crystal  symmetry  system  theory  remark  result
the aqueous cleavage of the Si-O bond of Si(OSiH3)F2-OSiH3 (a cluster model of SiO2) by water (helped by acetic acid)  -  3 further explicit waters, etchant at 1 mol/L, associative path  LC-ωPBE-D3(BJ)/SMD//B3LYP-D4  this method missed its lab check  ΔG(INT3, adduct) vs. separated reactants at 25 °C 38.9 kJ/mol; ΔG(TS4) vs. separated reactants (Si–O cleavage, 25 °C) 43.2 kJ/mol; G(product complex) − G(separated reactants) at 25 °C 29.6 kJ/mol
Ti2 cluster adsorbed on graphene  -  unreacted on the surface  r2SCAN+rVV10  this method missed its lab check  energy of the heaped or upright form less the flat-lying form 1.18 eV
*SiFN(CH3)2 → *SiN(CH3)2 + *F on NiSi2(111) (Si-terminated)  -  -  harmonic transition-state theory on optB88-vdW//rev-vdW-DF2  the same calculation in rev-vdW-DF2 missed its lab check on barriers  log10(kf/s⁻¹) at 200 °C 4.5; log10(kf/s⁻¹) at 300 °C 6.2; log10(kf/s⁻¹) at 400 °C 7.5; log10 of the reverse reaction rate per site in s⁻¹ at unit coverages and 300 °C 4.4
gaseous C2HF3  -  name: trifluoroethylene  ωB97M-V//ωB97X-D3(BJ)  -  C 2p contribution to the orbital from which the electron is removed in vertical ionisation 62 %; F 2p contribution to the orbital from which the electron is removed in vertical ionisation 32 %; proportion of the orbital vacated on vertical ionisation lying outside the occupied shells of the free atoms 7 %; rms radius of the orbital vacated by ionization without geometry relaxation 1.4 angstrom
gas-phase reaction SiMe3(OEt) → SiHMe3 + MeCHO  -  -  r2SCAN-D4//PBE0-D3(BJ)  not checked against measurements  ΔH_298K for the reaction 168.1 kJ/mol
isolated neutral Kr–Cd atom pair  -  lowest electronic state found, relative to the separated-atom limit  scalar-relativistic CCSD(T)  not checked against measurements  pair interaction energy at an interatomic distance of 2.8 Å 0.526 eV; pair interaction energy at an interatomic distance of 3 Å 0.293 eV; pair interaction energy at an interatomic distance of 3.25 Å 0.133 eV; pair interaction energy at an interatomic distance of 3.5 Å 0.052 eV
Be12Nb  I4/mmm  relaxed using the r2SCAN functional  LAK  -  average Fermi velocity 7.46 ×10⁵ m/s
beta-Si3N4  P63/m  interstitial O neighboring a Ge-for-Si substitution (O_{i}–Ge_{Si}), charge -1, spin 1/2, about C1 symmetry, nucleus: N with 3 Si at 1.73 to 1.75 Å, 4.88 Å from the atom with the most spin  r2SCAN on HSE06 geometries  this charge is never the stable one; in a test radical the isotropic part was over 25% off the all-electron value  isotropic part of the nitrogen-14 hyperfine tensor 1.51 MHz; dipolar hyperfine coupling T of ¹⁴N (A∥ = A_iso + 2T) 0.57 MHz
gas-phase electron-impact dissociative ionization TaCl2(OH) + e⁻ → OH⁺ + TaCl2 + 2e⁻  -  -  ωB97M-V//ωB97X-D3(BJ)  not checked against measurements; a ground state's spin is unsure; spin-contaminated  thermodynamic threshold energy at 0 K 18.54 eV
isolated neutral Mo–Ag atom pair  -  for the lowest-energy unrestricted determinant found  scalar-relativistic r2SCAN  -  total spin squared ⟨S²⟩ at an interatomic distance of 2.2 Å 8.85; total spin squared ⟨S²⟩ at an interatomic distance of 2.4 Å 8.89
hydroxylated m-ZrO2(-111), bridging OH coverage 4.5 nm⁻²  -  reaction O-H* + MoOCl4 → O-MoOCl3* + HCl, 1.33 nm² periodic slab model  r2SCAN+rVV10  not checked against measurements  overall energy change of reaction from isolated reactants to isolated products -2.33 eV
oxygen vacancy near the interface of silicon (001) with HfO2  -  0.3 Å into the amorphous HfO2 from interface 1, the upper (001) face of Si against HfO2  HISS  one site in one model; a metastable level in HSE06; a lower structure may be missing; the same calculation in HSE06 missed its lab check  +2/+1 CTL with respect to the VBM of Si 0.26 eV